Simulation summary

Calculations on CH3C(CH3)O adsorbed on Pt(111) with detailed balance with unit sticking on rev-vdW-DF2 (remark: this method missed its lab check on binding energies) yield a log10(k_des/s⁻¹) at 200 °C of 10.2, a log10(k_des/s⁻¹) at 300 °C of 11.3 and a log10(k_des/s⁻¹) at 400 °C of 12.0.
With rev-vdW-DF2, we obtain for the reaction (CH3)2NNH2* → N(CH3)2* + NH2* on Ru(0001) precovered with 1.3 cod per nm² (1.59 nm² cell, cod: 1,5-cyclooctadiene) (remark: this method missed its lab check on clean surfaces' barriers; the clean surface's cell may differ in width) a change in apparent activation energy relative to the clean surface, both measured from the gas phase of 0.33 eV.
With r2SCAN+rVV10, we obtain for the reaction Si-OH + HBr → Si-Br + H2O of one molecule with one Si-OH bond in amorphous SiO₂ network averaging 1/6 OH group per Si atom (model stoichiometry Si₃₆O₇₅H₆) (at one 1.62 Å bond picked for a low product, with the attacked Si bonded to 4 O, and the leaving O to 1 H and 1 Si at an angle of 118° to the bond, in the product) (remark: the glass is a bond-switching model) an atoms-in-molecules (AIM) charge on the Si undergoing attack of 3.13 e and a q_Bader(Br of the molecule) of -0.69 e.
Calculations on the elementary step Ir(CH₂CHCH)* → CH₂CHCH* + Ir* on an Al/Ir-terminated IrAl(110) slab carrying 5.9 preadsorbed Al(CH₃) per nm² (lateral cell area: 1.02 nm²) with optB88-vdW//rev-vdW-DF2 (remark: the same calculation in rev-vdW-DF2 missed its lab check on clean surfaces' barriers; the clean surface was searched harder than the layer; the saddle is mainly another motion than the bond's breaking) yield a change in apparent activation energy relative to the clean surface, both measured from the gas phase of 0.00 eV.
Calculations on a regular Si-Si bond with added H and NH2 near the interface of nitrided SiO2 on Si(001) (at a depth of 1.2 Å in the Si from interface 1) with TASK (remark: one site in one model; one charge is only metastable; a lower structure may be missing; the same calculation in HSE06 missed its lab check) yield an Et − Ev (+2/+1), Si of -0.01 eV, an Et − Ev (+2/0), Si of -0.58 eV and an Et − Ev (+1/0), Si of -1.15 eV.
Calculations on the electron-induced gas-phase heterolytic cleavage of TeCl(NiPr₂) to TeCl⁻ and NiPr₂⁺ with rearrangement of the cation with B2GP-PLYP-D3(BJ)//ωB97X-D3(BJ) (remark: not checked against measurements) yield a 0 K thermochemical limit for the reaction of 4.38 eV.
Calculations on a Ga atom (bonded to 5 O at 1.86 to 2.06 Å) (the higher in coupling of 2 such) in a-In-Ga-O (cation ratio In:Ga = 1:2) (quenched, defect-free, sample ID 8) with LAK on r2SCAN geometries (remark: such values missed their lab check; a learned potential made the glass) yield a NQCC C_Q for Ga-71 of -10.1 MHz.
With HSE06, we obtain for a substitutional W impurity at the Hf site adjacent to an O vacancy (W_Hf–V_O) in ordered Hf₀.₅Zr₀.₅O₂ [Pc, #7] (ordered alloy, ground-state structure in each charge state) (remark: the supercell may bias an open shell's anisotropy; not checked against measurements) a (+4/+3) charge transition level above the VBM at -1.5% hydrostatic volume change of 2.938 eV, a (+4/+3) charge transition level above the VBM at +1.5% hydrostatic volume change of 3.044 eV, an ε(+4/+3) − E_VBM at -2% biaxial (001) strain of 2.835 eV, a (+4/+3) charge transition level above the VBM at -1% strain under uniaxial stress along [100] of 2.953 eV and a (+4/+3) charge transition level above the VBM at +1% strain under uniaxial stress along [100] of 3.024 eV.
Calculations on adsorption of RuO₄ on fluorinated anatase TiO₂(101) bearing 5.2 terminal and 5.2 bridging F per nm² (non-dissociative adsorption, θ = 0.86 nm⁻²) with r2SCAN+rVV10 yield a shortest nonbonded O···Ti distance between adsorbate O and surface Ti of 3.57 Å and a largest Ru-O bond length change upon adsorption of 0.004 Å.
Calculations on regular network Si-O bond near the interface of a-SiO₂ with an a-La₂O₃ overlayer (2.7 Å into the amorphous SiO2 from interface 1, total charge 0, reaction: Si-O + HCl → Si-Cl + H-O) with RPBE (remark: one path at one site in one model; not checked against measurements) yield a forward activation energy of 3.23 eV, an Ea,rev of 3.72 eV and an EFS − EIS of -0.50 eV.
Calculations on a C atom (bonded to H and 2 C, and to Ti of the surface; one of 2 alike) of intact adsorbed benzaldehyde on clean (100) surface of TiN (adsorbed at an areal density of 0.86/nm²) with PBEsol ΔSCF on r2SCAN+rVV10 geometries (remark: not checked against measurements) yield a core-level C 1s binding-energy shift (relative to C bonded to H and 2 C in gaseous benzaldehyde, a mean over 2 such atoms, after adding the adsorbate-free surface's work function) of -3.70 eV.
With r²SCAN, we obtain for tungsten monocarbide [P6̄m2, #187] (WC structure, (0001) biaxial tension, equal in-plane strains, zero out-of-plane normal stress) a strain energy at 12% biaxial strain of 638.3 meV per atom and a strain energy at 14% biaxial strain of 827.0 meV per atom.
With rev-vdW-DF2, we obtain for Br_Ti in TiSi(210) (Si/Ti-terminated, site depth 3.1 Å) (lattice constants b < c < a, Br shifts off the site in the relaxed structure) (remark: this method missed its lab check on pure metals) a ΔE for host + HBr(g) → host with Br replacing one Ti + ½ H₂(g) + Ti(s) of 4.44 eV and a segregation energy ΔE_seg referenced to a like site 5.1 Å beneath the surface (negative values favour this site) of -1.18 eV.
With B3LYP-D4/C-PCM, we obtain for the intermediate in the aqueous cleavage of the Si-N bond of Si(NH2)2F-N(SiH3)2 (a cluster model of silicon nitride) by OH⁻ with N(CH3)4⁺ (3 further explicit waters, etchant at 1 mol/L, its parts already together, associative path; at this point: adduct) a Si(central)–N(leaving) bond length of 1.783 Å, a Si-O bond length (entering group) of 1.784 Å and an angle subtended at the central atom by the added group and the leaving group of 94 degrees.
With r2SCAN+rVV10, we obtain for atomic neon (one atom) on freestanding 1L 1H-WSe₂ with one vacancy in the top Se sublayer (remark: r2SCAN+rVV10 missed its lab check on the few such cases measured; new bonds form within the sheet) an energy in the potential well inside the pore with respect to the isolated gas species of 2.71 eV.
With r2SCAN+rVV10//rev-vdW-DF2, we obtain for *HCOOH → *CHOH + *O on (CH₃)₃CN*-precovered Mo(110), 2.9 (CH₃)₃CN* nm⁻² (lateral cell area: 1.75 nm²) (remark: not checked against measurements) an energy of reaction with all species adsorbed separately of -1.48 eV.
Calculations on an O atom (neighbours In at 2.12 Å (which has 6 O), In at 2.15 Å (5 O), In at 2.18 Å (6 O)) in a-In-Zn-O (cation ratio In:Zn = 5:1) (undefected host, quenched structure no. 1, broadening width 1 eV, energies corrected to reproduce the experimental peak in ZnO) with LAK with a full core hole on r2SCAN geometries (remark: not checked against measurements; a learned potential made the glass) yield an O K-edge absorption cross section at the 1st of 2 peaks of 1.08 Mb and a σ_abs at O K-edge peak 2 of 2 of 0.66 Mb.
Calculations on an O atom (neighbours Ga at 1.85 Å (which has 4 O), Ga at 1.98 Å (5 O), In at 2.25 Å (5 O); 2.39 Å from the defect) at an O vacancy (charge +2; the missing O was bonded to 2 Ga and 1 Zn; nearest metals Zn at 2.1 Å, Ga at 2.4 Å, Zn at 2.9 Å, Ga at 2.9 Å and In at 3.1 Å) in amorphous InGaZnO4 with r2SCAN with half a core hole (remark: such values missed their lab check; a learned potential made the glass) yield a chemical shift of the O K absorption edge onset vs. the same atom with the defect absent of -0.14 eV and an O K-edge XAS centroid shift vs. the same atom in the defect-free structure of -0.66 eV.
Calculations on a regular Si-Si bond near the Si₄O₅N₂/Si(001) interface with an F atom added (depth in a-Si₄O₅N₂ = 0.1 Å, relative to interface 2) with HISS (remark: one site in one model; a lower state of another sort isn't counted; its depth differs with its charge; not checked against measurements) yield a F binding energy at fixed charge state q = 0 (free-atom reference, positive = bound) of 3.73 eV and an E_bind (isolated F atom reference, EF = EV + Eg/2 of Si, > 0 if bound) of 3.73 eV.
With r²SCAN, we obtain for a substitutional Sn impurity at the Ge site adjacent to an interstitial F atom (Sn_Ge–Fᵢ) in zincblende Si₀.₅Ge₀.₅ (an ordered alloy, charge +1, C1 but nearly Cs symmetry, atom: the defect's F, with 1 Si and 1 Sn as neighbours) (remark: the defect has a further local mode, which wasn't calculated) a Si–F–Sn bond angle of 147 degrees.
Calculations on an O atom (bonded to 1 In and 2 Ga at 1.83 to 2.16 Å) in amorphous oxide with a metal composition of In:Ga:Zn = 2:3:1 (quenched, defect-free, sample ID 3) with LAK on r2SCAN geometries (remark: such values missed their lab check; a learned potential made the glass) yield a C_Q(¹⁷O) of 4.47 MHz.
With r2SCAN molecular dynamics, we obtain for the recoil ejection of MoF from the surface of monolayer MoS₂ with F substituting for S at 8.6 per nm² (10.65 eV recoil along the outward surface normal applied to MoF as a unit, bridging ligands included, 3 Mo-S, 2 Mo-F and 2 F-Mo surface bonds, Mo 1.90 Å beneath the topmost atom, 1.40 nm² supercell, T = 0 K, single MD trajectory) a potential energy gain after 14.28 fs of 2.94 eV, a potential energy gain after 31.21 fs of 4.75 eV, a potential energy gain after 50.66 fs of 5.73 eV, a potential energy gain after 69.76 fs of 6.03 eV, a potential energy gain after 89.37 fs of 5.99 eV and a potential energy gain after 112.15 fs of 6.41 eV.
With r2SCAN+rVV10//rev-vdW-DF2, we obtain for Si₃H₈(ads) → SiH₃SiH₂(ads) + SiH₃(ads) on iPr-dad-precovered Ni/Si-terminated NiSi(111) (0.6 iPr-dad per nm²) (1.54 nm² cell, iPr-dad: 1,4-diisopropyl-1,4-diazabutadiene) (remark: not checked against measurements; an adsorbed state may be short-lived) an energy of reaction with all species adsorbed separately of -1.67 eV.
Calculations on a substitutional Mn impurity at the Ga site adjacent to an interstitial Be atom (Mn_Ga–Beᵢ) in wurtzite gallium mononitride (charge +2, spin 2, about Cs symmetry, nucleus: N with 1 Mn at 1.93 Å and 3 Ga at 1.97 to 1.98 Å, 1.93 Å from the atom with the most spin) with r2SCAN on HSE06 geometries yield a ¹⁴N nuclear quadrupole coupling constant of 0.99 MHz and a spin density integrated over the atom's Voronoi cell of -0.056 electrons.
Calculations on Mg at the (114)[11̄0] Σ9 STGB of fcc Ir (replacing Ir, 3.19 solute atoms per nm²) with PBEsol + SOC + Landauer transport (remark: the same calculation in r2SCAN missed its lab check on pure metals' clean boundaries; a lower structure may exist; may not be converged) yield a RA_doped − RA_clean of 0.31 fΩ m², an area-normalized resistance of 0.894 fΩ m², a mean electron reflectance of 63.5 % and a conductance per area from the Landauer formula of 0.7105 ×10¹⁵ S/m².
With r²SCAN, we obtain for an ordered alloy with C substituting for 1 of 16 Ge atoms in germanium [Fd3̄m, #227] (F4̄3m Ge₁₅C cell, zero net charge, [111] tensile loading, transverse and shear stresses relaxed) a relative change in volume ΔV/V0 under 15% tensile strain of 11.5 %, a relative change in volume ΔV/V0 under 17.5% tensile strain of 13.8 % and a relative change in volume ΔV/V0 under 20% tensile strain of 16.2 %.
With optB88-vdW on rev-vdW-DF2 geometries, we obtain for an ordered monolayer of the alcohol C10H5F17O (R-OH → RO* + H*, R = 1H,1H,2H,2H-perfluorodecyl, H* on a surface anion) on bare monoclinic ZrO2(001) (1.86 molecules per nm², 1 per cell) (remark: this kind of calculation missed its lab check; such changes were mostly too negative; the surface may rebuild to a lower form; the reference surface relaxed to a lower form) a Φ_coated − Φ_uncoated (step in E_vac at zero band bending) of -0.75 eV.
Calculations on an O vacancy with added H and F near the interface of Al2O3 on GaN(0001) (0.8 Å deep in a-Al₂O₃ on Ga-face GaN (0001), interface 1) with HISS (remark: one site in one model; the same calculation in HSE06 missed its lab check) yield an E(+2/0) − EV, with EV of GaN of 2.82 eV.
Calculations on a (101) superlattice of rutile TiO2 and ZrO2 (3 and 1 cation planes in turn, stress-free, space group P21/c, the ideal rutile cell's axes) with LDA (remark: not checked against measurements; the rutile cell can't hold a distortion that may lower it) yield a lattice constant a of 4.603 Å, a b of 4.627 Å, a unit-cell dimension c of 3.001 Å, a V per formula unit of 31.96 Å3 and a largest deviation of α, β or γ from 90° of 0.2 degrees.
With PBEsol, we obtain for a 2-atom Mo cluster on the bare InP(110) surface (lowest-energy motif found, surface reactions not excluded) (remark: the same calculation in r2SCAN+rVV10 missed its lab check; an atom lies within the surface; the lowest form lies wholly beneath the top layer; it reacts with the surface, and a lower structure may well be missing) an average adatom–adatom binding energy per atom of the cluster, isolated-adatom reference (positive = attractive) of 0.66 eV and an excess energy per atom relative to the bulk metal of 1.34 eV.
With rev-vdW-DF2, we obtain for the band of the wag of NH2 bonded to Hf (mixed with the torsion of NH2 bonded to Hf; 3 modes per cell) at the reacting site after the step N-HfCl(NH2)2* + NH3 → N-Hf(NH2)3* + HCl (earlier: HfCl4 binds at N-H and loses Cl as HCl, then NH3 replaces the grafted group's Cl with NH2, releasing HCl (twice)) on β-Si₃N₄(0001) (NH₂: 6.0 nm⁻², NH: 6.0 nm⁻²) (A_cell = 1.5 nm²) (remark: not checked against measurements; the product may have lower forms; less sure, as it couples to atoms that were held) an IR intensity per cell with the field normal to the surface of 18 km/mol.
Calculations on an unsupported (0001)-oriented slab of 4 cation layers from the P-3m1 hexagonal polymorph of La₂O₃ (5 HF adsorbed per side per 53 Å², (2×2) surface unit cell, indices of the 3.9 × 3.9 × 6.1 Å bulk cell) with one-shot HSE06 on r2SCAN+rVV10 orbitals and geometries (remark: not checked against measurements; the film left that phase as it relaxed, and what it became depends on the search; the phase may yet survive in DFT; sensitive to the arrangement of H; the k-mesh can miss a band edge) yield a two-surface average ionization energy (IE) of 6.36 eV, an electron affinity referenced to the mean vacuum level of the two surfaces of 0.67 eV and a calculated bandgap (counting any surface states) of 5.69 eV.